orthorhombic NiCuZn₂ (Pmmm), -2.4% biaxial strain in the (010) plane; GGA-PBE; lowest Γ-point phonon frequency excluding acoustic modes (imaginary reported as negative) 116.1 cm^-1
hexagonal Pd₂PtNiGe₂ (P6̄m2); PET-OMat-S (machine-learned potential); average volume per atom 15 Å³ per atom
trigonal InAlSb₂ (P3m1), +2% uniaxial strain along [11-20], other dimensions held; GGA-PBEsol; lowest Γ-point phonon frequency excluding acoustic modes (imaginary reported as negative) 35.80 cm^-1
monoclinic GeSiN₂O (Cm); LDA; average volume per atom 12 Å³ per atom